DFT results

When BaAg2GeSe2S2 in Fmm2 is calculated with PBEsol (remark: doubtful: the cell and its end members may not have kept one structure), the formation energy referenced to the I-42m phases of BaAg<sub>2</sub>GeS<sub>4</sub> and BaAg<sub>2</sub>GeSe<sub>4</sub> is 7.842 meV atom⁻¹.

We ran PBEsol on BaAg2GeSeS3 in Cm (remark: doubtful: the cell and its end members may not have kept one structure) and found that its formation energy referenced to the I-42m phases of BaAg<sub>2</sub>GeS<sub>4</sub> and BaAg<sub>2</sub>GeSe<sub>4</sub> is 4.436 meV atom⁻¹.